Simulation summary

| compound | space group | theory | ΔE_f [eV/atom] |
|---|---|---|---|
| triclinic V2Te2O7F2 | P-1, No. 2 | r2SCAN+U+rVV10 | -2.0 |